DFT results

## reaction Ru(Cp)* → Ru(cyclo[CCHCHCHCH])* + H* on Ru(0001)
harmonic transition-state theory on optB88-vdW//rev-vdW-DF2 results
remark: the same calculation in rev-vdW-DF2 missed its lab check on barriers
log10(k_1/s⁻¹), forward step, T = 200 °C: 1.9
log10(k_1/s⁻¹), forward step, T = 300 °C: 3.7
log10(k_1/s⁻¹), forward step, T = 400 °C: 4.9
log10 of the reverse rate constant in s⁻¹ at 300 °C, per site at unit coverages: 3.8

## the reaction Mo(CH2CHCH2)Cp(CO)2* + O* → Mo(CH2CHCH2)(CO)2* + cyclo[CH(O)CHCHCHCH]* on Mo(110)
harmonic transition-state theory on RPBE//rev-vdW-DF2 results
remark: the saddle is only one stage's, and another may be higher; DFT didn't follow the whole path
lg(k_f/s⁻¹) at 200 °C, site-normalised, unit coverages: -25.2
lg(k_f/s⁻¹) at 300 °C, site-normalised, unit coverages: -18.5
lg(k_f/s⁻¹) at 400 °C, site-normalised, unit coverages: -13.9
log10 of the reverse rate constant in s⁻¹ at 300 °C, per site at unit coverages: -7.7